DFT results

MgTaZn2 (Fm-3m) by BEEF-vdW (remark: without LO-TO splitting) => highest-frequency Γ mode without LO–TO splitting 250 cm-1
Be3 Mg1 Se4 (P6₃mc) by DFT (PBEsol) => extraordinary minus ordinary refractive index 0.022
Y2Sc2CSb2 (I4/mmm) by r2SCAN meta-GGA => a-axis lattice constant 4.492 Å, unit cell dimension c 15.68 Å, mass density 5.493 g cm⁻³, mean nearest-neighbour distance 2.573 Å
Cu1 Ga1 Ni2 (I4/mmm) by PET-OMat-S (machine-learned potential) => B_0 167 GPa
Be3 Cd3 S2 Se4 (P3m1) by B3LYP => computed E_g 2.35 eV
Cd4ZnS5 (I-4m2) by HSE06 hybrid DFT => mean atomic volume 24.3 Å³/atom
Ac4Se3SBr4 (I-42m) by r2SCAN meta-GGA => ε_∞ (isotropic average) 4.640, n_avg (long-wavelength limit, mean over directions) 2.154, extraordinary minus ordinary refractive index -0.113
Cl1 N3 Sn1 (P2₁/m) by r2SCAN meta-GGA => mean atomic volume 17.5 Å³/atom
Nb2 Ru1 (I4/mcm), lattice fixed to that of Nb₂Fe by DFT (PBEsol) => wavenumber of the lowest-lying optical phonon at the Brillouin zone centre (negative if imaginary) 67.48 cm-1
Ge2 Ta1 Ti2 Zr1 (P4mm) by DFT (PBEsol) => room-temperature resistivity 32.1 μΩ-cm
Sn3Si6C (Imm2), +2% biaxial strain in the (001) plane by HSE12s => D(E) averaged from about 0.2 eV below to about 0.2 eV above E_F 0.093 states/eV per atom, total energy per atom referenced to zero strain 7.716 meV atom⁻¹, average in-plane stress (tensile positive) 2.858 GPa
H4 La2 S1 (R3̄m) by DSH => computed E_g 3.27 eV
Cr1 Mo1 V2 (F4̄3m), (001) in-plane biaxial strain of -1.5% by HSE06 hybrid DFT => D(E) averaged from about 0.2 eV below to about 0.2 eV above E_F 0.678 states/eV per atom, ⟨v_F⟩ 6.139 10⁵ m/s, total energy per atom referenced to zero strain 6.454 meV atom⁻¹, average in-plane stress (tensile positive) -5.909 GPa
Ti (P6/mmm), +2.4% [11̄00] uniaxial strain by DFT (PBEsol) (remark: without LO-TO splitting) => highest-frequency Γ mode without LO–TO splitting 222 cm-1
O4 Si1 Sn1 (P2/c) by r²SCAN+rVV10 => mean atomic volume 9.6 Å³/atom
D022 NbAl₃ (I4/mmm), (110) in-plane biaxial strain of -0.8% by PBEsol+DMFT => largest persistent d-electron local moment in the paramagnet 0.028 μB, largest unscreened (instantaneous) d-shell local moment 1.697 μB, quasiparticle mass renormalization 1.083